DFT results

At the hybrid DFT (HSE06) level, BaCaO₂ (010) (Pnma) (film thickness 9.2 Å) shows a conduction band minimum below the vacuum level of 0.81 eV.

According to TASK, CdInSbSe (112̄0) (R3m) (film thickness 9.0 Å) has a conduction band minimum below the vacuum level of 3.24 eV.

According to PBEsol+D3(BJ), an atomically thin sheet of InGa₃Se₄ (remark: doubtful) has a conduction band minimum below the vacuum level of 4.21 eV.

At the r2SCAN+D3(BJ) level, an atomically thin sheet of ZrS₂Br₂ (C2/m) (1 ML) shows a conduction band minimum below the vacuum level of 4.54 eV.

At the DFT (PBEsol) level, Si₂CGe (110) (Fmm2) (film thickness 13.0 Å) shows a conduction band minimum below the vacuum level of 4.56 eV.

At the DFT (r2SCAN) level, BaHAt (100) (P4/nmm) (film thickness 11.8 Å) shows a conduction band minimum below the vacuum level of 1.44 eV.

At the DFT (PBEsol) level, the (11-20) surface of Li2TiN2 (P-3m1) (7.6 Å film) shows a conduction band minimum below the vacuum level of 2.84 eV.

According to WC, Ba₂BiI (112̄0) (R3̄m) (film thickness 12.6 Å) has a conduction band minimum below the vacuum level of 2.61 eV.

According to DFT (r2SCAN), SrHN (110) (I4mm) (film thickness 15.9 Å) has a conduction band minimum below the vacuum level of 0.98 eV.

At the DFT (r2SCAN) level, CuGeNO (010) (Pmc2₁) (film thickness 20.2 Å) shows a conduction band minimum below the vacuum level of 4.71 eV.

According to MS-PBEl, a (100) surface slab of MgBiS₂Br (around 13 Å in thickness, indices relative to the ordered structure's axes, outermost Bi exchanged for La) has a conduction band minimum below the vacuum level of 1.75 eV.

According to hybrid DFT (HSE06), a sheet of CaPb2Br6 (C2/m) (1 layer) has a conduction band minimum below the vacuum level of 3.53 eV.